{"compound": "tantalum silicide TaSi2", "space_group": "P6_222, no. 180", "system": "0.2 at.% Ta-rich", "method": "PBEsol + dilute-defect thermodynamics", "remark": "the same calculation in r2SCAN missed its lab check on diffusion in compounds; a lower path may exist", "effective Ea of diffusion by the Ta vacancy mechanism at 300 °C, basal plane, sum of formation and migration energies [eV]": 9.28, "Ea = E_f + Em for diffusion in the ab plane mediated by Si antisite-vacancy pairs at 300 °C, effective value [eV]": 14.89, "effective activation energy for divacancy-mediated diffusion in the basal plane at 300 °C (formation + migration) [eV]": 7.93, "effective activation energy for Ta interstitial-mediated diffusion in the basal plane at 300 °C (formation + migration) [eV]": 5.72}